Computed values

| Crystal | Space group | Case | Method | Remark | Result |
|---|---|---|---|---|---|
| monoclinic gallium oxide | - | Be–Fe defect pair (Be_{Ga}–Fe_{Ga}), charge -1, spin 5/2, on the Ga site with 4 O at a mean 1.84 Å and the Ga site with 6 O at a mean 2.00 Å, about C1 symmetry, nucleus: Ga with 6 O at 1.92 to 2.18 Å, 2.94 Å from the atom with the most spin | DFT-HSE06 | - | ⁶⁹Ga quadrupole coupling constant 10.8 MHz; nuclear quadrupole coupling asymmetry η 0.72; N↑ − N↓ in the atom's Voronoi cell 0.003 electrons; s-orbital spin population in the atom's PAW sphere 0.001 electrons; p-orbital spin population in the atom's PAW sphere 0.001 electrons; d-projected spin magnetization within the atom's PAW sphere 0.001 electrons |
| wurtzite gallium nitride | - | Al–Fe defect pair (Al_{Ga}–Fe_{Ga}), charge 0, spin 5/2, about C1 symmetry, nucleus: Ga with 4 N at 1.94 to 1.95 Å, 3.18 Å from the atom with the most spin, the lower in isotropic coupling's size of 2 such | DD-PBE0 on HSE06 geometries | - | ⁶⁹Ga quadrupole coupling constant 3.53 MHz; N↑ − N↓ in the atom's Voronoi cell 0.009 electrons |
| IGZO | P2/m, No. 10 | Mg–W defect pair (Mg_{Zn}–W_{In}), Ga and Zn ordered in rows, charge +1, spin 1, on the In site with 6 O at a mean 2.19 Å, about C1 symmetry, nucleus: Ga with 5 O at 1.86 to 2.16 Å, 3.6 Å from the atom with the most spin | r2SCAN on HSE06 geometries | sensitive to the k-mesh | ⁶⁹Ga quadrupole coupling constant 16.0 MHz; N↑ − N↓ in the atom's Voronoi cell 0.002 electrons |